Simulation summary

trigonal ordered Hg$_{0.2}$Cd$_{0.8}$Se (P3m1, trigonal) was studied in r2SCAN+rVV10, where its net magnetization equals 0.00 μB per atom. Within HSE06, tetragonal MgK$_2$SiS$_4$ (I$\bar{4}$2m, tetragonal) is found to have a theoretical smallest valence-to-conduction band separation at the same k-point of 4.89 eV. Within r2SCAN+rVV10, MgGa2Te4 (R-3m) is found to have a theoretical smallest valence-to-conduction band separation at the same k-point of 0.25 eV. Within r²SCAN, rhombohedral Rh$_4$In$_3$Li$_2$NaF$_{24}$ (R$\bar{3}$, rhombohedral) is found to have a G-modulus of 25 GPa and a modulus of elasticity in tension of 61 GPa. monoclinic ZnMg$_2$Te$_3$O$_{12}$ (C2/m, monoclinic) was studied in HSE06, where its ΔH$_f$ equals -1.40 eV atom⁻¹. Within r²SCAN, Zn4In2O7 (P63/mmc) is found to have a volume of 12.6 Å³/atom. orthorhombic Ru$_2$BiCa$_2$O$_7$(100) (Cmc2$_1$, orthorhombic) was studied in r2SCAN+rVV10, where its workfunction equals 2.65 eV. monoclinic WLaB$_4$ (P2/m, monoclinic) was studied in r2SCAN+rVV10, where its ρ$_{calc}$ equals 8.79 g/cm3 and its energy of cohesion equals 6.81 eV atom⁻¹.